trigonal Ni2Pt7 (P-31m) was studied in r²SCAN, where its largest magnetic moment from the spin density integrated over an atomic sphere equals 1.25 μ_B.